{"compound": "orthorhombic GaAu2Na", "space_group": "Pnma, #62", "method": "r²SCAN", "volume [Å³/atom]": 19}